Simulation summary

[rev-vdW-DF2 with spin-orbit coupling] 6-layer stack of BN in Ab Bc Ca Bc Ca Ab stacking, stacking listed bottom to top, anions in uppercase (remark: not checked against measurements): site-averaged electrostatic potential difference φ_2 − φ_1 (layers indexed bottom to top) = 163.1 mV, site-averaged electrostatic potential difference φ_3 − φ_2 (layers indexed bottom to top) = 137.3 mV, site-averaged electrostatic potential difference φ_4 − φ_3 (layers indexed bottom to top) = -130.8 mV, site-averaged electrostatic potential difference φ_5 − φ_4 (layers indexed bottom to top) = 134.7 mV, site-averaged electrostatic potential difference φ_6 − φ_5 (layers indexed bottom to top) = 107.9 mV
[DFT-LDA] a 4-layer stack of GaSe in AbbA BccB AbbA BaaB stacking, sites lettered from the bottom, anions in capitals (remark: not checked against measurements): site-averaged electrostatic potential difference φ_2 − φ_1 (layers indexed bottom to top) = -23.1 mV, site-averaged electrostatic potential difference φ_3 − φ_2 (layers indexed bottom to top) = 32.9 mV, site-averaged electrostatic potential difference φ_4 − φ_3 (layers indexed bottom to top) = -11.2 mV